## zinc-blende gallium monophosphide (F-43m), defect pair of Si replacing Ga and Mg replacing Ga, q = 0
r2SCAN results
remark: such values missed their lab check, which had only other elements; one k-point can split like atoms by about 0.3 eV
initial-state shift in P 2p core-electron binding energy (ΔCEBE) from its perfect-crystal value, for a single atom 1.4 Å from the defect center: -0.17 eV
P 2p ΔBE (initial state, defective minus perfect crystal, 2-atom average at 3.0 Å from the defect center): 0.43 eV
P 2p ΔBE (initial state, defective minus perfect crystal, 2-atom average at 3.1 Å from the defect center): -0.68 eV
Ga 2p ΔBE (initial state, defective minus perfect crystal, 4-atom average at 3.3 Å from the defect center): 0.05 eV
initial-state shift in P 2p core-electron binding energy (ΔCEBE) from its perfect-crystal value, for a single atom 4.0 Å from the defect center: 0.43 eV
initial-state shift in P 2p core-electron binding energy (ΔCEBE) from its perfect-crystal value, for a single atom 4.2 Å from the defect center: -0.70 eV